Calculated properties

G0W0 with spin-orbit coupling run on ordered In₀.₂Al₀.₈Sb₀.₈As₀.₂ in R3m finished: calculated E_gap = 1.1 eV
r2SCAN run on Ni₈Al₂P in I4/mmm finished: volumetric mass density = 7.52 g/cm3, formation energy ΔEcp relative to the most competing phases = 26 meV/atom, cohesive energy per atom = 4.81 eV per atom, Fermi-level density of states = 0.44 per eV per atom
r2SCAN run on TiAl2Ge in P42/mmc finished: heat of formation = -0.3 eV per atom
r2SCAN run on Mg₄VO₅ in R-3m finished: heat of formation = -2.8 eV per atom
r2SCAN run on CaIrZn in Cmcm, neutral vacant zinc site, Zn-rich regime finished: defect formation energy = 2.2 eV
r2SCAN run on Sc3C2 in C2/m, (310) surface finished: surface energy = 1.2 J m-2
learned potential, on a structure that it relaxed and DFT didn't run on Ta3Sn2C2 in R-3m, (0001) surface, slab: large finished: ΔE_H* (MLFF energy and relaxation, not DFT-relaxed) = 0.33 eV
r²SCAN+rVV10 run on Rb₄Ta₅W₁₀N₂₀ in Pmm2, (100) slab finished: surface energy = 0.5 J m-2
r²SCAN+rVV10 run on chalcopyrite In₀.₅Al₀.₅As, (211) slab finished: surface energy = 1.0 J m-2
DD-r²SCANH run on alpha-quartz SiO₂ finished: calculated E_gap = 10.5 eV; vs measured: band gap = 9.0 eV (quartz, approximate)
r²SCAN+rVV10 run on AsSeF in Pmn2₁ finished: bulk modulus B = 15 GPa
r2SCAN run on Ti₄Ir₂N₃ in R-3m finished: calculated E_gap = 0.0 eV